Calculated properties

According to GGA-PBEsol, BeAl2Te4 [I-4] has an elastic constant C13 of 26.37 GPa, an elastic constant C33 of 58.18 GPa, an elastic constant C44 of 30.97 GPa, a νH of 0.238, a longitudinal sound velocity vl (polycrystalline) of 3.824 km s⁻¹ and a transverse sound velocity vt of the polycrystalline aggregate of 2.242 km s⁻¹.
At the TM level, CoCu [Pm-3m] shows a heat of formation of 0.3 eV atom⁻¹.